## ordered Cs0.5Li2.5Bi [P3m1]
HSE03 results
calculated direct gap E_g,dir: 0.200 eV

## Hf2SnN [R3m]
PET-OMat-S (machine-learned potential) results
modulus of rigidity (Hill average): 77.24 GPa
Hill Young's modulus E_H: 198.1 GPa
C11: 244.0 GPa
C12: 97.83 GPa
C13: 107.1 GPa
C33: 253.5 GPa

## Ge7C [Cm]
rVV10 results
calculated band gap: 0.0 eV

## TaPt5 [Cmmm], at 4 GPa
r2SCAN+SOC results
DOS within ~0.2 eV of E_F: 0.676 states/eV per atom